Calculated properties

Crystal  Symmetry  System  Functional  Result
bcc Li  -  (001) in-plane biaxial strain of -1.5%  GGA-PBEsol  basal-plane ρλ 9.388 10⁻¹⁶ Ω m²; c-axis resistivity–mean free path product 9.424 10⁻¹⁶ Ω m²; energy difference ΔE with respect to the unstrained lattice -0.139 meV/atom; average in-plane normal stress (+ tensile, − compressive) -0.075 GPa
trigonal IrRhAl₂  P3m1  -  GGA-PBEsol  cell length a 2.807 Å; lattice constant c 8.397 Å; volumetric mass density 10.12 g/cm³; mean nearest-neighbour distance 2.496 Å